Calculations on CdHgNiRh [F4̄3m] (on the lattice of CdRhNiIn) with MACE-MPA-0 (machine-learned potential) yield a lowest optical phonon at the zone centre (negative if imaginary) of 122.0 cm⁻¹. Calculations on AuCoCu [P3m1] (+1% biaxial strain in the (11-20) plane) with r2SCAN yield a lowest optical phonon at the zone centre (negative if imaginary) of 57.51 cm⁻¹. Calculations on Cu₂NbPt [P4/mmm] with HSE06 yield a lowest optical phonon at the zone centre (negative if imaginary) of 73.32 cm⁻¹. Calculations on ordered In₀.₇₅Ga₀.₂₅N [P4̄3m] with MACE-MPA-0 (machine-learned potential) yield a lowest optical phonon at the zone centre (negative if imaginary) of 115.5 cm⁻¹. Calculations on Ge₅SSe₃Te [R3m] (+1% biaxial strain in the (0001) plane, other dimensions held) with r2SCAN yield a lowest optical phonon at the zone centre (negative if imaginary) of 33.13 cm⁻¹. With PBEsol, we obtain for CsLiS [P-6m2] a lowest optical phonon at the zone centre (negative if imaginary) of 104.7 cm⁻¹, a mean electronic relative permittivity of 4.102, a mean lattice thermal conductivity at 300 K of 2.862 W/(m K), a lattice thermal conductivity across the c axis at 300 K of 3.148 W/(m K), a lattice thermal conductivity along the c axis at 300 K of 2.291 W/(m K) and a mean lattice thermal conductivity at 300 K with a single isotope of each element of 2.907 W/(m K). Calculations on SrCaNBr [P63mc] with r2SCAN yield a lowest optical phonon at the zone centre (negative if imaginary) of 50.82 cm⁻¹, a mean electronic relative permittivity of 4.568 and a long-wavelength refractive index (mean over directions) of 2.137. Calculations on Co₂O₆SbSc [R3] with PBEsol (remark: not the ground state) yield a lowest optical phonon at the zone centre (negative if imaginary) of 135.6 cm⁻¹. With PBEsol, we obtain for Au₃Sc₂Zn [P3̄m1] a lowest optical phonon at the zone centre (negative if imaginary) of 34.69 cm⁻¹. With PET-OMat-S (machine-learned potential), we obtain for AgAuGaPd [I4̄m2] a lowest optical phonon at the zone centre (negative if imaginary) of 61.51 cm⁻¹. With non-SCC DFTB (tight binding), we obtain for w-BN [P6₃mc] a lowest optical phonon at the zone centre (negative if imaginary) of 461.6 cm⁻¹. Calculations on AuCl₆Zr [P1̄] (-2% biaxial strain in the (010) plane) with r2SCAN+D3(BJ) yield a lowest optical phonon at the zone centre (negative if imaginary) of 58.53 cm⁻¹. With HSE06, we obtain for Au₄HfSc [P4/mmm] a lowest optical phonon at the zone centre (negative if imaginary) of 65.07 cm⁻¹. Calculations on AuCdI₃ [C2/m] with HSE06+D3(BJ) yield a lowest optical phonon at the zone centre (negative if imaginary) of 14.76 cm⁻¹. With Tersoff (force field), we obtain for Si5C [P3m1] (+1.6% biaxial strain in the (0001) plane, other dimensions held) a lowest optical phonon at the zone centre (negative if imaginary) of 133.0 cm⁻¹. With r2SCAN, we obtain for Cd₇S₅Se₂ [R3m] a lowest optical phonon at the zone centre (negative if imaginary) of 20.73 cm⁻¹, a mean lattice thermal conductivity at 300 K of 6.780 W/(m K), a lattice thermal conductivity across the c axis at 300 K of 7.098 W/(m K) and a mean lattice thermal conductivity at 300 K with a single isotope of each element of 6.992 W/(m K).